Simulation summary

crystal & symmetry & functional & bulk modulus B [GPa] \\
\hline
AlReSi & I4mm & r2SCAN & 224 \\
As4Cd3Li6 & R3m & r2SCAN & 48 \\
GaAsO3 & Pnma & r2SCAN+rVV10 & 146 \\
In6Pd2Rh3 & P4/mmm & PBE & 120 \\